Computed values

crystal & functional & remark & thermochemical threshold energy at 0 K [eV] \\
\hline
PH$_2$⁻ formation through loss of neutral SH in DEA to gaseous PH$_2$(SH) & r2SCAN-D4//ωB97X-D3(BJ) & not checked against measurements & 1.57 \\